Simulation summary

Within GGA-PBEsol, ordered Cd0.25Hg0.75S0.5Se0.5 (space group #38) is found to have an elastic Debye temperature of 159.8 K. Within GGA-PBEsol, TaCuGe (space group #62) is found to have an elastic Debye temperature of 356.9 K.